Simulation summary

compound & space group & system & theory & result \\
\hline
S$_{4}$VW & - & 2D form & PBE+SOC & computed band gap 0.00 eV \\
rhombohedral ordered Mg$_{0.8}$Cd$_{0.2}$S & R3m & - & MACE-MPA-0 (machine-learned potential) & volume 23.8 Å³/atom \\